Relaxed structures from a DFT study of Si on Ga's site next to Ti on Ga's site in Ga2O3 (C2/m); at a 4-fold site of Ga and a 6-fold site of Ga

They can include metastable forms, forms that only their symmetry keeps from distorting, and reference structures, such as a clean host or a free molecule. Many lattices were held, and may come from another functional. Learned potentials proposed many of the starting structures, and made any amorphous part.

A supercell with the defect (30 Ga, 48 O, 1 Si and 1 Ti atoms, charge +1, net moment 1 μB), relaxed in r2SCAN:
80
Lattice="-7.5171 -1.5199 5.6388 -6.1283 7.5996 -0.0022 -4.7395 -7.5996 -5.6432" pbc="T T T"
O -8.847 -3.067 -5.308
Ga -6.933 -6.077 -4.591
Ga -6.944 -3.04 -4.613
O -5.03 -6.08 -4.26
O -11.174 -1.533 -4.273
Ga -4.053 -4.539 -4.006
Ga -10.164 -3.042 -3.975
Ga -10.176 -0.016 -3.995
O -7.307 -4.551 -3.452
O -7.32 -7.589 -3.426
O -7.308 -1.511 -3.447
O -9.684 -6.097 -2.206
O -9.679 -3.065 -2.207
O -3.613 -1.469 -2.201
O -9.689 -0.07 -2.236
O -9.711 3.125 -2.244
Ga -6.853 -4.521 -1.678
Ga -12.956 -3.045 -1.66
Ga -6.856 -1.476 -1.675
Ga -12.988 -0.003 -1.653
Si -6.812 1.526 -1.688
Ga -6.842 4.524 -1.661
O -11.962 -4.577 -1.414
O -5.856 -2.994 -1.383
O -11.975 -1.517 -1.365
O -5.927 0.159 -1.425
O -11.993 1.536 -1.378
O -5.917 2.887 -1.425
Ga -3.94 -2.998 -1.052
Ti -10.058 1.526 -1.097
Ga -10.066 -7.607 -1.038
Ga -10.055 -4.577 -1.049
Ga -10.057 -1.551 -1.049
Ga -3.907 0.031 -1.036
O -8.034 1.534 -0.572
O -14.302 -3.049 -0.362
O -8.161 4.571 -0.353
O -8.162 -4.564 -0.349
O -8.15 -1.522 -0.343
O -14.291 -0.003 -0.296
O -2.027 0.001 -0.339
O -4.11 -1.48 0.339
O -4.1 1.523 0.344
O -10.191 3.091 0.346
O -10.204 -6.101 0.362
O -10.218 -3.059 0.351
O -16.338 -1.508 0.361
O -10.182 -0.047 0.352
Ga -8.323 -3.062 1.047
Ga -14.457 -1.532 1.039
Ga -14.443 1.526 1.042
Ga -8.327 -0.066 1.068
Ga -8.329 3.092 1.052
Ga -8.34 6.096 1.054
O -12.559 -4.54 1.337
O -6.423 -0.008 1.347
O -6.424 3.04 1.341
O -6.413 -3.049 1.379
O -12.56 -1.506 1.38
O -12.535 1.51 1.368
Ga -11.535 3.036 1.647
Ga -11.56 -3.03 1.652
Ga -5.424 -1.526 1.672
Ga -11.526 -0.006 1.65
Ga -5.435 1.516 1.666
O -8.667 1.515 2.127
O -8.682 -4.581 2.209
O -8.695 -1.56 2.224
O -8.717 4.579 2.214
O -14.771 0.004 2.366
O -11.06 0.004 3.43
O -11.109 3.005 3.434
O -11.077 6.075 3.444
Ga -8.227 1.505 3.934
Ga -8.209 -1.553 3.994
O -7.229 -0.013 4.243
O -13.346 4.514 4.272
Ga -11.419 1.502 4.6
Ga -11.437 4.544 4.584
O -9.54 1.512 5.269

A supercell with the defect (30 Ga, 48 O, 1 Si and 1 Ti atoms, charge +1, net moment 1 μB), relaxed in HSE06:
80
Lattice="-7.5171 -1.5199 5.6388 -6.1283 7.5996 -0.0022 -4.7395 -7.5996 -5.6432" pbc="T T T"
O -8.843 -3.069 -5.3
Ga -6.927 -6.076 -4.586
Ga -6.939 -3.04 -4.609
O -5.022 -6.08 -4.264
O -11.166 -1.53 -4.281
Ga -4.054 -4.54 -4.006
Ga -10.169 -3.04 -3.981
Ga -10.177 -0.014 -3.995
O -7.286 -4.55 -3.451
O -7.295 -7.589 -3.424
O -7.286 -1.511 -3.445
O -9.71 -6.096 -2.211
O -9.706 -3.061 -2.21
O -3.638 -1.468 -2.202
O -9.709 -0.067 -2.237
O -9.733 3.124 -2.244
Ga -6.845 -4.522 -1.676
Ga -12.949 -3.042 -1.655
Ga -6.855 -1.475 -1.672
Ga -12.977 -0.001 -1.651
Si -6.812 1.526 -1.691
Ga -6.844 4.521 -1.66
O -11.968 -4.574 -1.406
O -5.863 -2.992 -1.378
O -11.978 -1.515 -1.36
O -5.936 0.158 -1.424
O -11.996 1.538 -1.378
O -5.924 2.889 -1.425
Ga -10.057 -4.574 -1.054
Ga -3.945 -3 -1.056
Ga -10.058 -1.546 -1.053
Ti -10.055 1.527 -1.082
Ga -10.066 -7.608 -1.043
Ga -3.904 0.031 -1.036
O -8.037 1.536 -0.585
O -8.166 -4.562 -0.362
O -14.305 -3.051 -0.373
O -8.166 4.57 -0.361
O -8.155 -1.519 -0.349
O -14.292 -0.004 -0.307
O -2.027 0.001 -0.348
O -4.107 -1.481 0.346
O -10.202 -6.101 0.368
O -10.217 -3.056 0.36
O -16.335 -1.509 0.367
O -10.179 -0.042 0.369
O -4.096 1.522 0.352
O -10.188 3.088 0.363
Ga -8.323 -3.063 1.047
Ga -14.455 -1.537 1.035
Ga -14.442 1.527 1.037
Ga -8.325 -0.071 1.081
Ga -8.325 3.099 1.064
Ga -8.334 6.099 1.054
O -12.553 -4.542 1.335
O -6.419 -0.01 1.344
O -6.419 3.042 1.337
O -6.41 -3.05 1.374
O -12.556 -1.508 1.372
O -12.532 1.51 1.359
Ga -11.566 -3.031 1.65
Ga -11.538 -0.007 1.65
Ga -11.545 3.035 1.648
Ga -5.43 -1.527 1.666
Ga -5.443 1.516 1.659
O -8.639 1.515 2.134
O -8.66 -4.584 2.208
O -8.671 -1.564 2.229
O -8.691 4.584 2.218
O -14.757 0.004 2.361
O -11.087 0.003 3.428
O -11.132 3.002 3.433
O -11.103 6.072 3.439
Ga -8.215 1.505 3.942
Ga -8.2 -1.555 4
O -7.232 -0.015 4.249
O -13.353 4.509 4.275
Ga -11.417 1.5 4.6
Ga -11.442 4.541 4.581
O -9.54 1.509 5.261

A supercell with the defect (30 Ga, 48 O, 1 Si and 1 Ti atoms, charge +1, net moment 1 μB), relaxed in PBEsol:
80
Lattice="-7.5171 -1.5199 5.6388 -6.1283 7.5996 -0.0022 -4.7395 -7.5996 -5.6432" pbc="T T T"
O -8.845 -3.066 -5.311
Ga -6.936 -6.076 -4.591
Ga -6.944 -3.039 -4.606
O -5.032 -6.079 -4.262
O -11.168 -1.532 -4.263
Ga -10.161 -3.046 -3.977
Ga -10.179 -0.012 -4.009
O -7.321 -7.586 -3.423
O -7.311 -4.553 -3.448
O -7.318 -1.507 -3.444
O -9.675 -6.095 -2.206
O -9.669 -3.057 -2.209
O -3.604 -1.477 -2.198
O -9.714 -0.028 -2.227
O -9.735 3.085 -2.231
Ga -6.853 -4.523 -1.676
Ga -12.956 -3.045 -1.662
Ga -6.855 -1.48 -1.673
Ga -12.986 -0.004 -1.653
Si -6.812 1.525 -1.692
Ga -6.842 4.525 -1.659
O -11.962 -4.575 -1.41
O -5.856 -2.998 -1.381
O -11.975 -1.516 -1.368
O -5.923 0.152 -1.425
O -11.974 1.535 -1.373
O -5.912 2.892 -1.426
Ga -10.054 -4.574 -1.056
Ti -10.056 1.527 -1.123
Ga -10.063 -7.607 -1.045
Ga -3.945 -2.994 -1.04
Ga -10.061 -1.555 -1.044
Ga -3.901 0.031 -1.04
O -8.05 1.535 -0.577
O -14.298 -3.048 -0.358
O -8.166 4.561 -0.351
O -8.16 -4.564 -0.347
O -8.157 -1.512 -0.345
O -14.288 0 -0.298
O -2.024 -0.003 -0.336
O -4.109 -1.483 0.343
O -10.185 -0.01 0.339
O -4.098 1.523 0.341
O -10.192 3.056 0.335
O -10.205 -6.101 0.363
O -10.218 -3.057 0.351
O -16.336 -1.508 0.361
Ga -14.451 -1.535 1.037
Ga -14.445 1.527 1.045
Ga -8.324 -3.062 1.054
Ga -8.326 -0.061 1.074
Ga -8.326 3.089 1.059
Ga -8.338 6.097 1.061
O -6.421 -0.007 1.344
O -6.421 3.038 1.34
O -12.556 -4.541 1.353
O -6.412 -3.051 1.378
O -12.552 -1.504 1.378
O -12.539 1.512 1.367
Ga -11.574 -6.062 1.623
Ga -11.527 0 1.649
Ga -11.537 3.033 1.646
Ga -11.557 -3.028 1.656
Ga -5.427 -1.525 1.675
Ga -5.434 1.515 1.666
O -8.668 1.515 2.131
O -8.7 -4.584 2.213
O -8.707 -1.557 2.221
O -8.726 4.576 2.213
O -14.781 0.002 2.355
O -11.048 0.004 3.425
O -11.098 3.005 3.43
O -11.069 6.075 3.445
Ga -8.221 1.506 3.937
Ga -8.209 -1.552 3.991
O -7.227 -0.015 4.242
O -13.348 4.515 4.272
Ga -11.414 1.502 4.594
Ga -11.436 4.542 4.579
O -9.536 1.514 5.274

A supercell with the defect (30 Ga, 48 O, 1 Si and 1 Ti atoms, charge +1, net moment 1 μB), relaxed in RPBE:
80
Lattice="-7.5171 -1.5199 5.6388 -6.1283 7.5996 -0.0022 -4.7395 -7.5996 -5.6432" pbc="T T T"
O -8.859 -3.066 -5.324
Ga -6.944 -6.077 -4.583
Ga -6.954 -3.041 -4.601
O -11.179 -1.534 -4.252
O -5.039 -6.081 -4.246
Ga -4.051 -4.543 -4.006
Ga -10.158 -3.045 -3.973
Ga -10.174 -0.015 -3.997
O -7.373 -7.588 -3.418
O -7.362 -4.553 -3.444
O -7.364 -1.51 -3.44
O -9.626 -6.096 -2.21
O -9.622 -3.063 -2.215
O -3.554 -1.474 -2.208
O -9.651 -0.05 -2.237
O -9.673 3.103 -2.243
Ga -6.858 -4.522 -1.679
Ga -12.962 -3.047 -1.668
Ga -6.862 -1.478 -1.677
Ga -12.994 -0.003 -1.655
Si -6.816 1.525 -1.686
Ga -6.847 4.524 -1.662
O -11.955 -4.577 -1.429
O -5.85 -2.995 -1.399
O -11.971 -1.517 -1.382
O -5.918 0.157 -1.434
O -11.976 1.535 -1.383
O -5.908 2.887 -1.435
Ga -10.045 -4.577 -1.059
Ga -3.934 -2.996 -1.057
Ga -10.052 -1.554 -1.058
Ti -10.048 1.525 -1.121
Ga -10.056 -7.606 -1.049
Ga -3.897 0.031 -1.049
O -8.031 1.532 -0.554
O -8.149 -4.564 -0.334
O -14.29 -3.049 -0.349
O -8.142 -1.518 -0.331
O -14.28 -0.001 -0.282
O -2.015 -0.001 -0.326
O -8.152 4.568 -0.339
O -10.228 -3.06 0.338
O -4.122 -1.479 0.327
O -10.196 -0.028 0.328
O -4.109 1.524 0.331
O -10.202 3.073 0.321
O -10.213 -6.104 0.355
O -16.347 -1.508 0.351
Ga -14.462 -1.534 1.049
Ga -8.331 -3.059 1.06
Ga -8.336 -0.056 1.072
Ga -14.451 1.527 1.057
Ga -8.335 3.086 1.058
Ga -8.35 6.095 1.067
O -12.564 -4.542 1.357
O -6.418 -3.048 1.393
O -12.561 -1.506 1.395
O -6.429 -0.004 1.359
O -12.542 1.514 1.385
O -6.428 3.037 1.352
Ga -11.521 -0.002 1.65
Ga -11.526 3.037 1.646
Ga -11.552 -3.03 1.655
Ga -5.421 -1.522 1.677
Ga -5.426 1.516 1.673
O -8.722 1.516 2.133
O -8.743 -4.58 2.219
O -8.752 -1.554 2.226
O -8.776 4.573 2.217
O -14.816 0.002 2.374
O -11.002 0.005 3.419
O -11.049 3.007 3.424
O -11.021 6.078 3.439
Ga -8.233 1.505 3.932
Ga -8.215 -1.552 3.988
O -7.221 -0.013 4.228
O -13.339 4.515 4.257
Ga -11.411 1.503 4.586
Ga -11.427 4.545 4.572
O -9.528 1.513 5.284
